Calculated properties

When NiPt (space group R-3m) is calculated with r²SCAN, the bulk modulus is 236 GPa.
We ran HSE06 on KNaTiO2(O2) (space group Cc) and found that its volume per atom is 13.5 Å³ per atom.
When Al6HgCaLi2Si6O24 (space group P-3) is calculated with r²SCAN, the density is 3.20 g/cm3, the energy relative to the most stable decomposition products is 48 meV per atom and the cohesive energy is 6.05 eV/atom.
When TcBi30PbSe40S8 (space group P1) is calculated with r2SCAN+rVV10 (remark: the magnetic order is undecided), the net magnetization is 0.04 μB/atom.
We ran r2SCAN+rVV10 on ZnMg2O3 (space group C2/m) and found that its shear elastic modulus is 111 GPa and its elastic modulus is 275 GPa.
When HfCaN2 (space group P6_3mc) is calculated with r²SCAN, the net magnetization is 0.00 μB/atom.
We ran r2SCAN+rVV10 on the (011) surface plane of TiNa4TeSe3 (space group Pnma) and found that its surface energy γ is 0.37 J/m2.
We ran r²SCAN on Pt3Rh3Ni2 (space group Im-3m) and found that its bulk modulus is 252 GPa.
We ran r²SCAN on AlCuLu2 (space group P4/mmm) and found that its bulk modulus is 78 GPa.
When ordered YGa1.5Al1.5B4O12 (space group P1) is calculated with HSE06, the theoretical E_gap is 7.13 eV.
We ran r²SCAN on EuKF4 (space group Pnma) (remark: the magnetic order is undecided) and found that its maximum local magnetic moment is 5.88 μ_B, its magnetic polarization J is 0.80 T and its E(lowest non-FM order) − E(FM) is 0.0 meV per magnetic atom.
We ran r²SCAN on Al3Zn2Cd2Cu3Te8Se2 (space group C2) and found that its volume per atom is 27.8 Å³ per atom.